DFT results

Crystal, Space group, System, Functional, Remark, Result
Ti5Ir, Cmmm, -, r²SCAN-L, -, formation energy -0.4 eV atom⁻¹
beta-tellurium(VI) oxide, -, -3% (112̄0) biaxial strain, MACE-MPA-0 (machine-learned potential), -, "strain-induced change in total energy 20.94 meV atom⁻¹; average in-plane normal stress (+ tensile, − compressive) -9.607 GPa"
C₅Si₄Ta, "P3m1, No. 156", -, r2SCAN, -, formation energy -0.2 eV atom⁻¹
MgCd2ZnS4, P3m1, -, r2SCAN, -, V/N 23 Å^3/atom
In5P4Sb, I-4m2, -1% biaxial strain in the (001) plane, r2SCAN, -, perpendicular strain ε_⊥ along the (001) normal 1.084 %
Ba2Sr2P2O, I4/mmm, -1% biaxial strain in the (001) plane, HSE06, -, V/N 28 Å^3/atom
Cd₂PbSe₂Te₂Zn, "Cm, No. 8", -, rev-vdW-DF2, -, V/N 32 Å^3/atom
BaLaAg2Sn2, P-3m1, -, WC, -, calculated E_gap 0.0 eV
LaOSbTa, "P4/nmm, No. 129", -, PBEsol, -, density of states within about 0.2 eV of the Fermi energy 0.586 states/eV per atom
BaGaSr, "F4̄3m, No. 216", -, PBEsol, -, electrical resistivity at 300 K 75 uOhm cm
SnTaNbO6, Cm, -, HSE06, doubtful: two programs disagree under PBEsol, longest center-to-vertex distance in the Sn coordination polyhedron 3.014 Å
Ge₂Ir₃Ni₃Si, "P6̄2m, No. 189", -, SCAN, -, density of states within about 0.2 eV of the Fermi energy 0.558 states/eV per atom
AgAuGaPd, "I4̄m2, No. 119", -, PBEsol, -, lowest zone-centre optic mode frequency (negative when imaginary) 75.39 cm^-1
CuGa₂Ir, "Fm3̄m, No. 225", -, PET-OMAD-S (machine-learned potential), -, V/N 14 Å^3/atom
chalcopyrite zinc tin nitride, "I4̄2d, No. 122", +1% (001) biaxial strain, r2SCAN, -, "strain-induced change in total energy 1.397 meV atom⁻¹; average in-plane normal stress (+ tensile, − compressive) 1.643 GPa"
BGa₂InSb₄, "R3m, No. 160", -, PBEsol, -, V/N 27 Å^3/atom
Li₂NaS₄Ta, "P4̄2m, No. 111", +4.5% (001) biaxial strain, PBEsol, -, lowest zone-centre optic mode frequency (negative when imaginary) 63.74 cm^-1; one-third of the trace of the high-frequency dielectric tensor 2.612; isotropically averaged refractive index n(λ → ∞) 1.616; birefringence Δn (n_e − n_o) -0.081
BeS₂SeZn₂, "I4̄m2, No. 119", -, PET-OMAD-S+D3(BJ) (machine-learned potential), -, bulk modulus K 82 GPa
Ta4CO3, Pm-3m, -, SevenNet-0 (machine-learned potential), -, V/N 12 Å^3/atom
AsErOZn, "R3̄m, No. 166", -, HSE06, -, largest local spin magnetic moment μ_spin 2.966 μB
Y4AsN3, Pm-3m, -, PET-OMat-S (machine-learned potential), -, Θ_D (elastic) 495.4 K
La2NiZnC, P4/mmm, -, optB86b-vdW, -, density of states within about 0.4 eV of the Fermi energy 0.830 states/eV per atom
AlBiGaP, "P3m1, No. 156", -, PET-OMat-S (machine-learned potential), -, bulk modulus K 48 GPa
Hf2Pb, I4/mmm, -, HSE06, -, lowest zone-centre optic mode frequency (negative when imaginary) 120.2 cm^-1
Mg3Cu4Al, P4/mmm, -, r2SCAN, -, electrical resistivity at 300 K 6 uOhm cm
TiZrSnSe6, R3, -, r2SCAN, doubtful: it includes the strain energy of another functional's geometry, formation energy -1.0 eV atom⁻¹
ordered TlO₃Br₀.₅Cl₀.₅, "R3m, No. 160", -, PBEsol, -, ε_s 18
B₃GaN₄, "P4̄3m, No. 215", -, r2SCAN, -, effective mass of electrons 0.49 m0
ordered In₁.₅Al₁.₅NSb₂, "P3m1, No. 156", -, LDA, -, density of states within about 0.4 eV of the Fermi energy 0.246 states/eV per atom
CNTa₄, "I4̄m2, No. 119", -, r²SCAN+rVV10, -, density of states within about 0.2 eV of the Fermi energy 0.713 states/eV per atom
CsLiSe, P-6m2, -, HSE06, -, calculated E_gap 2.9 eV
La₂NNi₂O₃, "Fmmm, No. 69", -, GAM, -, density of states within about 0.4 eV of the Fermi energy 0.542 states/eV per atom; spin polarization near E_F -34.93 %; largest local spin magnetic moment μ_spin 0.419 μB